Y₃RhZn₂ in P4/mmm, #123
functional: PET-OMat-S (machine-learned potential)
bulk modulus: 70 GPa

BaLaZr2O6 in P4/mmm
functional: GGA-PBEsol
bulk modulus: 167 GPa

GaNbO₄ (gallium orthoniobate) in F-43m, #216
functional: MACE-MPA-0 (machine-learned potential)
bulk modulus: 78 GPa

Mg₃ZnGe₄O₁₂ in C2, #5
functional: rigid-ion Morse (force field)
bulk modulus: 62 GPa

Mn₂InAl in P4/mmm, #123
functional: HSE06 hybrid DFT
remark: doubtful
bulk modulus: 63 GPa

Co₃Al₂Ga in P-3m1, #164
functional: GGA-PBEsol
bulk modulus: 197 GPa

CsClI₆ in R-3m, #166
functional: r2SCAN meta-GGA
bulk modulus: 9 GPa

Mn4S3Te in Cm
functional: PET-OMat-S (machine-learned potential)
remark: not the ground state
bulk modulus: 39 GPa

As₂Sb₂S₃Se₃ in R3m, #160
functional: PET-OMAD-S+D3(BJ) (machine-learned potential)
bulk modulus: 47 GPa

CsMgAgS₂ in Cmme, #67
functional: HISS+SOC
bulk modulus: 21 GPa

RbAgTe in P-6m2, #187
functional: vdW-DF3-opt2
bulk modulus: 27 GPa

Rh₇Sn in Fm-3m, #225
functional: GFN1-xTB (tight binding)
bulk modulus: 213 GPa

CdMg₆S₇ in R3m, #160
functional: SevenNet-0 (machine-learned potential)
bulk modulus: 54 GPa

SrCa₂Al₂As₄ in C2/m, #12
functional: PET-OMat-S (machine-learned potential)
bulk modulus: 35 GPa

VRuGe in P-6m2
functional: HSE06 hybrid DFT
bulk modulus: 234 GPa

SrAuSb in P-6m2
functional: HSE06 hybrid DFT
bulk modulus: 52 GPa

Ca2Sn2SiP in P4mm
functional: PET-MAD-S 1.6 (machine-learned potential)
bulk modulus: 41 GPa

thortveitite-type scandium digermanate
functional: GGA-PBEsol
bulk modulus: 149 GPa

Mg₂CdZnSe₄ in P3m1, #156
functional: GGA-PBEsol
bulk modulus: 52 GPa

Mo₂PtNi in Pmmm, #47
functional: PET-OMAD-S (machine-learned potential)
bulk modulus: 264 GPa

TaNi₂Al₃ in P4/mmm, #123
functional: GAM
bulk modulus: 160 GPa

Cd₃Zn₂STe₄ in Cm, #8
functional: Stillinger-Weber (force field)
bulk modulus: 50 GPa

Y2TeH4 in R-3m
functional: GGA-PBEsol
bulk modulus: 81 GPa

Sr₂CdB₂O₆ in C2/m, #12
functional: GGA-PBEsol
bulk modulus: 102 GPa

TiMo₃S₆Te₂ in P3m1, #156
functional: HSE06+D3(BJ)
bulk modulus: 66 GPa

CaAg2SiS3Se in P1
functional: GGA-PBEsol
bulk modulus: 46 GPa

GaAl₅N₆ in P31m, #157
functional: PET-OMAD-S+D3(BJ) (machine-learned potential)
bulk modulus: 199 GPa

TiSn₂S₄Se₂ in P-3m1, #164
functional: rVV10
bulk modulus: 37 GPa

ZnCdHgSe₂Te in Cm, #8
functional: Stillinger-Weber (force field)
bulk modulus: 53 GPa

Ti₄IrRh in P4/mmm, #123
functional: MACE-MPA-0 (machine-learned potential)
bulk modulus: 207 GPa

BeCdSSe in Pmm2, #25
functional: DFT-LDA
bulk modulus: 75 GPa

Y₄Au₃Zn in P4/mmm, #123
functional: PET-MAD-S 1.6 (machine-learned potential)
bulk modulus: 76 GPa